Computed values

diffusion of carbon in bulk ruthenium; r2SCAN (remark: this method missed its lab check); energy penalty for substitutional occupancy by C relative to its most stable state there 1.90 eV; relative energy of interstitial C, referenced to the most stable C state there 0.00 eV
C diffusion along the coincidence interface of Cu(001) with TiN(001), matched at 13:9 surface cells, rotated by 33.7°, TiN strained by 1.5% and 1.5%; PBEsol (remark: the same calculation in r2SCAN missed its lab check; an idealized interface); energy penalty for substitutional occupancy by C relative to its most stable state there 0.00 eV; relative energy of interstitial C, referenced to the most stable C state there 0.02 eV
C transport along the coincidence interface of Ru(0001) with TiN(111), N-terminated, 16:13 lattice match, 13.9° rotation, strains of 0.3% and 0.3% in TiN; RPBE (remark: the same calculation in r2SCAN missed its lab check; an idealized interface); energy penalty for substitutional occupancy by C relative to its most stable state there 0.01 eV; relative energy of interstitial C, referenced to the most stable C state there 0.00 eV